AlLa3O (Pm-3m, No. 221), sheared by +2.25% between the [110] and [001] axes by r2SCAN meta-GGA → mean distance to the nearest neighbour 2.723 Å, shortest distance from Al to its first shell of neighbours 3.535 Å, longest distance from Al to its first shell of neighbours 3.591 Å
Ti3Ru (Pm-3n) by DFT-LDA (remark: doubtful: the cell is unstable against strain in DFT) → elastic constant C11 163.2 GPa, elastic constant C12 183.7 GPa, elastic constant C44 -159.9 GPa